GaP (F-43m), interstitial Li at the P core of the perfect 60° dislocation, Burgers vector 1/2⟨110⟩, line along ⟨110⟩, glide plane (111), core structure: glide set, with a 5/7 ring and a single period, one defect per 15.4 Å of line by DFT-r2SCAN -> distance between Li and its closest neighboring atom at the core, charge +1 2.46 Å, Löwdin charge on Li at the dislocation core in charge state +1 0.74 e, distance of the lowest-energy site from the dislocation core centre, charge state +1 1.4 Å, Voronoi excess volume, before segregation, of its most favourable core site at charge +1 4.3 %
cubic silicon carbide (F-43m), Li interstitial at the C-core 90° Shockley partial dislocation, Burgers vector 1/6⟨112⟩, line along ⟨110⟩, glide plane (111), core structure: glide set, with the double-period reconstruction, one defect per 12.3 Å of line by DFT-r2SCAN -> dNN(Li), bulk, q = +1 1.89 Å, Lowdin charge of Li, bulk defect in charge state +1 0.78 e